Task: estimate the PBEsol ΔSCF on r2SCAN+rVV10 geometries result for a Cl atom (in Cl3HHfLaO2; bonded to Hf and La) of the adsorbed product of the step La-O-H* + HfCl4 → La-O-HfCl3* + HCl (earlier: LaCp3 binds at O-H and loses Cp as CpH, then H2O replaces the grafted group's Cp with OH, releasing CpH (twice)) on silanol-terminated SiO2 (α-cristobalite, (101) face) with 4.9 single ≡Si–OH sites per nm² (adsorbate coverage of 0.61 per nm²) (remark: not checked against measurements; the product may have lower forms).
Answer: EB(Cl 2p3/2) − EB(Cl 2p3/2, Cl bonded to Hf in HfCl4 gas) -1.29 eV

Task: estimate the HSE06 ΔSCF on r2SCAN+rVV10 geometries result for a Cl atom (bonded to Al; one of 3 alike) of intact adsorbed AlCl3 on Si(100)-(2×1) with the dangling bond of every dimer atom saturated by one H (adsorbate coverage of 0.85 per nm²) (remark: not checked against measurements).
Answer: EB(Cl 2p3/2) − EB(Cl 2p3/2, Cl bonded to Al in AlCl3 gas) -2.54 eV

Q: What does RPBE ΔSCF on r2SCAN+rVV10 geometries give for a Cl atom (in Cl3Ti; bonded to Ti, and to Ru of the surface; one of 2 alike) of the adsorbed product of the step TiCl4 → TiCl3* + Cl* on clean (0001) surface of ruthenium (adsorbate coverage of 0.99 per nm²) (remark: not checked against measurements; the product may have lower forms)?
A: The Cl 2p3/2 BE shift (after adding the work function of the surface without adsorbates, reference: Cl attached to Ti in TiCl4 vapor) is -2.32 eV.

Task: estimate the r2SCAN ΔSCF on r2SCAN+rVV10 geometries result for a Cl atom (in Cl3Zr; bonded to Zr, and to Si of the surface; one of 2 alike) of reacted ZrCl4 (split into Cl3Zr (on Co and Si) and Cl (on Co and Si)) on adsorbate-free (111) surface of CoSi2 with Si/Co/Si as its top three atomic layers (adsorbate coverage of 0.91 per nm²) (remark: not checked against measurements; other products may be lower).
Answer: Cl 2p3/2 BE shift (after adding the work function of the surface without adsorbates, reference: Cl attached to Zr in ZrCl4 vapor) -1.97 eV, Cl 2p3/2 BE shift, initial-state part (adsorbate-free surface WF added, reference: Cl bonded to Zr in gas-phase ZrCl4) 0.68 eV and electronic relaxation part of the work-function-corrected chlorine 2p3/2 XPS shift vs. Cl attached to Zr in ZrCl4 vapour (Φ of the adsorbate-free surface added) -2.65 eV

Task: estimate the PBEsol ΔSCF on r2SCAN+rVV10 geometries result for a Cl atom (bonded to Al, and to Al of the surface; one of 3 alike) of intact adsorbed AlCl3 on clean α-Al2O3(0001) surface (adsorbate coverage of 0.73 per nm²) (remark: not checked against measurements).
Answer: EB(Cl 2p3/2) − EB(Cl 2p3/2, Cl bonded to Al in AlCl3 gas) -1.45 eV

Task: estimate the HSE06 ΔSCF on r2SCAN+rVV10 geometries result for a Cl atom (in Cl2HSi; bonded to Si; accepting an H bond from O; one of 2 alike) of reacted SiHCl3 (split into Cl2HSi (on O) and Cl (on Ga)) on amorphous InGaZnO4 with 6.9 OH groups/nm² (adsorbate coverage of 0.86 per nm²) (remark: not checked against measurements; one small patch, and a learned potential made the glass; the surface is metastable, as it has a lower form; other products may be lower).
Answer: EB(Cl 2p3/2) − EB(Cl 2p3/2, Cl bonded to Si in SiHCl3 gas) -1.26 eV

Q: What does PBEsol ΔSCF on r2SCAN+rVV10 geometries give for a Cl atom (bonded to Hf of the surface; accepting an H bond from O) of reacted SOCl2 (split into ClO2S (with O from the slab, on Hf) and Cl (on Hf)) on amorphous HfO2 with 6.7 OH per nm² (coverage 0.84 per nm²) (remark: not checked against measurements; one small patch, and a learned potential made the glass; other products may be lower)?
A: The EB(Cl 2p3/2) − EB(Cl 2p3/2, Cl bonded to S in SOCl2 gas) is -4.39 eV.

Q: What does r2SCAN ΔSCF on r2SCAN+rVV10 geometries give for a Cl atom (bonded to Mo; one of 2 alike) of intact adsorbed MoOCl4 on TiN(111), with a full layer of O in the places of the next N, and H on one O in three (coverage 1.08 per nm²) (remark: not checked against measurements; an idealized termination; a bond of the surface opens; a charge-transfer final state, so the main line may lie higher)?
A: The Cl 2p3/2 BE shift (after adding the work function of the surface without adsorbates, reference: Cl attached to Mo in MoOCl4 vapor) is -4.22 eV and the electronic relaxation part of the work-function-corrected chlorine 2p3/2 XPS shift vs. Cl attached to Mo in MoOCl4 vapour (Φ of the adsorbate-free surface added) is -1.44 eV.